Computed values

Ta6Nb4O7 [P4/mmm]; r2SCAN; calculated density 11.50 g/cc; energy above the convex hull of competing phases 47 meV atom⁻¹; E<sub>coh</sub> 7.26 eV atom⁻¹; N(E<sub>F</sub>) 0.45 per eV per atom
Ac<sub>2</sub>O<sub>2</sub>(O<sub>2</sub>) [C2/m, monoclinic]; r2SCAN; calculated density 8.10 g/cc; E<sub>coh</sub> 6.05 eV atom⁻¹
Lu<sub>2</sub>PoS<sub>2</sub> [Immm, orthorhombic]; r²SCAN+rVV10; calculated density 7.24 g/cc; energy above the convex hull of competing phases 21 meV atom⁻¹; E<sub>coh</sub> 5.49 eV atom⁻¹
ZrP2O6S [I-42d]; r²SCAN+rVV10; calculated density 2.92 g/cc; energy above the convex hull of competing phases 148 meV atom⁻¹; E<sub>coh</sub> 5.75 eV atom⁻¹
YInN<sub>2</sub> [P3m1, trigonal]; r2SCAN; calculated density 6.27 g/cc; energy above the convex hull of competing phases 103 meV atom⁻¹; E<sub>coh</sub> 4.95 eV atom⁻¹
In<sub>4</sub>WO<sub>5</sub> [I4/m, tetragonal]; r²SCAN+rVV10; calculated density 7.78 g/cc; energy above the convex hull of competing phases 115 meV atom⁻¹; E<sub>coh</sub> 4.81 eV atom⁻¹; N(E<sub>F</sub>) 0.09 per eV per atom
Bi<sub>2</sub>SbS<sub>3</sub> [P-3m1, trigonal]; vdW-DF-cx; calculated density 6.68 g/cc; energy above the convex hull of competing phases 31 meV atom⁻¹; N(E<sub>F</sub>) 0.08 per eV per atom
Nb7HTe2 [Imm2]; r²SCAN+rVV10; calculated density 8.09 g/cc; energy above the convex hull of competing phases 39 meV atom⁻¹; E<sub>coh</sub> 5.71 eV atom⁻¹; N(E<sub>F</sub>) 0.68 per eV per atom
ordered ZrSn<sub>0.5</sub>Ge<sub>0.5</sub>Te [P4/nmm, tetragonal]; r2SCAN; calculated density 7.49 g/cc; energy above the convex hull of competing phases 27 meV atom⁻¹; E<sub>coh</sub> 4.65 eV atom⁻¹; N(E<sub>F</sub>) 0.20 per eV per atom
GaBi [Pbcm]; r²SCAN+rVV10; calculated density 8.59 g/cc; E<sub>coh</sub> 2.76 eV atom⁻¹; N(E<sub>F</sub>) 0.17 per eV per atom
BaSn<sub>5</sub>S<sub>6</sub> [Pmn2<sub>1</sub>, orthorhombic]; r²SCAN+rVV10; calculated density 4.95 g/cc; energy above the convex hull of competing phases 43 meV atom⁻¹; E<sub>coh</sub> 3.99 eV atom⁻¹
SrFe4O7 [P-31c]; r2SCAN; calculated density 4.61 g/cc; energy above the convex hull of competing phases 15 meV atom⁻¹; E<sub>coh</sub> 5.30 eV atom⁻¹
PbSe<sub>4</sub> [P1, triclinic]; r²SCAN+rVV10; calculated density 6.08 g/cc; energy above the convex hull of competing phases 34 meV atom⁻¹; E<sub>coh</sub> 3.02 eV atom⁻¹
CaCu<sub>2</sub>O<sub>4</sub> [I4<sub>1</sub>/a, tetragonal]; r²SCAN+U; calculated density 5.02 g/cc; energy above the convex hull of competing phases -44 meV atom⁻¹
Mn3Fe [Pmmm]; r2SCAN; calculated density 6.92 g/cc; energy above the convex hull of competing phases 40 meV atom⁻¹; E<sub>coh</sub> 3.55 eV atom⁻¹; N(E<sub>F</sub>) 0.66 per eV per atom
Cu<sub>24</sub>MgAl<sub>7</sub>S<sub>32</sub> [Cm, monoclinic]; r2SCAN; calculated density 3.99 g/cc; energy above the convex hull of competing phases 14 meV atom⁻¹; E<sub>coh</sub> 3.98 eV atom⁻¹; N(E<sub>F</sub>) 0.68 per eV per atom